formula; symmetry; case; functional; remark; result
tetragonal AlIr2TaSr; I-4m2, No. 119; -; r2SCAN; -; density of states within about 0.2 eV of the Fermi level 0.686 states/eV per atom
orthorhombic SnAg2Te3; Cmc21, No. 36; (110) face, 20.2 Å slab; HSE06; -; "mean distance to the nearest neighbour 2.744 Å; distance between the film's outermost nuclei 18.81 Å; shortest distance between two atoms 2.662 Å"
β-silicon nitride; -; Pd atom occupying a Si lattice site (PdSi), 1 in every 18 substituted; LDA; -; "net spin moment of the cell 2 μB; largest spin moment on one atom 0.580 μB"
tetragonal InAgGeS4; I-4, No. 82; Hg atom occupying an In lattice site (HgIn), 1 in every 5 substituted; HSE06; -; "calculated widest gap near the Fermi level 2.546 eV; calculated gap between filled and empty levels 0.000 eV"
Cs4RbCuSb2; R-3m; (10-10) surface, 9.1 Å film; PET-OMat-S (machine-learned potential); -; surface energy 0.15 J/m2
monoclinic gallium tantalate; C2/m, No. 12; -; r2SCAN; -; volume 12.6 Å³/atom
rhombohedral Al6ZnPdSr2; R-3, No. 148; Pb atom occupying an Al lattice site (PbAl), 1 in every 24 substituted; r2SCAN; -; substitution energy 0.92 eV
hexagonal In2PdLa3Mg3; P-62m, No. 189; -; PBEsol; -; bulk modulus 53 GPa
Ca3Cu2Al7; C2/m; (100) surface, 9.0 Å film; PBEsol; -; density of states within about 0.2 eV of the Fermi level 0.478 states/eV per atom
Au2In2SnBi; R3m; (11-20) surface, 9.3 Å film; PBEsol; -; surface energy 0.63 J/m2
In4Al3P7; R3m; neutral In vacancy (site 4 of 4), 42-atom cell; PBEsol; doubtful; calculated widest gap near the Fermi level 0.646 eV
tetragonal NiTiBaAs2; I-4m2, No. 119; (100) face, 6.0 Å slab; r2SCAN; -; net moment 0.19 μB/atom